{"compound": "reaction Ru(Cp)* → Ru(cyclo[CCHCHCHCH])* + H* on Ru(0001)", "method": "RPBE//rev-vdW-DF2", "forward barrier Ea,fwd, referenced to the adsorbed reactant [eV]": 1.27}